Calculated properties

CoCp2 adsorbed on bare Ti(0001), coverage 0.84 per nm², intact
functional: r²SCAN+rVV10
remark: partly dissociated, with a bond stretched by over 18%; may include a change of the slab's magnetic state; the slab's magnetism is unchecked; the slab's magnetism is probably much exaggerated
length of the shortest adsorbate-to-surface Co-Ti bond: 2.35 Å
length of the shortest adsorbate-to-surface C-Ti bond: 2.07 Å
largest adsorption-induced change in Co-C bond length: 2.455 Å
maximum change in C–C bond length upon adsorption: 0.130 Å
largest adsorption-induced change in C-H bond length: 0.028 Å